First-principles data

Crystal  Symmetry  System  Method  Remark  Result
L21 ZnNi2Ge  -  (001)-oriented single crystal, current in the (001) plane at 90° to [110], completely diffuse boundary scattering at the surfaces  r²SCAN + a Boltzmann size-effect model  not checked against measurements; its bulk resistivity comes from a calculation that missed its lab check  square-wire resistivity at 295 K (5 nm wide) 30.0 μΩ cm; square-wire resistivity at 295 K (10 nm wide) 22.1 μΩ cm; square-wire resistivity at 295 K (20 nm wide) 18.0 μΩ cm
PdLi  #187  (10-10)-oriented single crystal, current in the (10-10) plane at 90° to [-12-10], completely diffuse boundary scattering at the surfaces  r²SCAN + a Boltzmann size-effect model  not checked against measurements; its bulk resistivity comes from a calculation that missed its lab check  square-wire resistivity at 295 K (5 nm wide) 95.8 μΩ cm; square-wire resistivity at 295 K (10 nm wide) 51.6 μΩ cm; square-wire resistivity at 295 K (20 nm wide) 29.4 μΩ cm
In3Mg  #221  (111)-oriented single crystal, current in the (111) plane at 90° to [10-1], completely diffuse boundary scattering at the surfaces  r²SCAN + a Boltzmann size-effect model  not checked against measurements; its bulk resistivity comes from a calculation that missed its lab check  square-wire resistivity at 295 K (5 nm wide) 27.4 μΩ cm; square-wire resistivity at 295 K (10 nm wide) 17.6 μΩ cm; square-wire resistivity at 295 K (20 nm wide) 12.6 μΩ cm
WRh3  P63/mmc  averaged over orientations, single crystal with fully diffuse surfaces  r²SCAN with spin–orbit coupling + a Boltzmann size-effect model  not checked against measurements; its bulk resistivity comes from a calculation that missed its lab check  square-wire resistivity at 295 K (5 nm wide) 46.4 μΩ cm; square-wire resistivity at 295 K (10 nm wide) 34.7 μΩ cm; square-wire resistivity at 295 K (20 nm wide) 28.6 μΩ cm; square-wire resistivity at 295 K (50 nm wide) 25.0 μΩ cm
AlRhLi2  #216  (001)-oriented single crystal, current in the (001) plane at 90° to [110], completely diffuse boundary scattering at the surfaces  r²SCAN + a Boltzmann size-effect model  not checked against measurements; its bulk resistivity comes from a calculation that missed its lab check  square-wire resistivity at 295 K (5 nm wide) 25.0 μΩ cm; square-wire resistivity at 295 K (10 nm wide) 16.2 μΩ cm; square-wire resistivity at 295 K (20 nm wide) 11.6 μΩ cm
Pd5MgP  #123  J ∥ [1-10] on (111), single crystal, Fuchs-Sondheimer-type diffuse surfaces with p = 0  r²SCAN + a Boltzmann size-effect model  not checked against measurements; its bulk resistivity comes from a calculation that missed its lab check  square-wire resistivity at 295 K (5 nm wide) 55.1 μΩ cm; square-wire resistivity at 295 K (10 nm wide) 34.2 μΩ cm; square-wire resistivity at 295 K (20 nm wide) 23.2 μΩ cm
NiCaN  #131  (101)-oriented single crystal, current in the (101) plane at 90° to [010], completely diffuse boundary scattering at the surfaces  r²SCAN + a Boltzmann size-effect model  not checked against measurements; its bulk resistivity comes from a calculation that missed its lab check  square-wire resistivity at 295 K (5 nm wide) 1010 μΩ cm; square-wire resistivity at 295 K (10 nm wide) 539 μΩ cm; square-wire resistivity at 295 K (20 nm wide) 306 μΩ cm
Pd2CaP2  #139  J ∥ [100] on (001), single crystal, Fuchs-Sondheimer-type diffuse surfaces with p = 0  r²SCAN + a Boltzmann size-effect model  not checked against measurements; its bulk resistivity comes from a calculation that missed its lab check  square-wire resistivity at 295 K (5 nm wide) 66.1 μΩ cm; square-wire resistivity at 295 K (10 nm wide) 48.8 μΩ cm; square-wire resistivity at 295 K (20 nm wide) 39.7 μΩ cm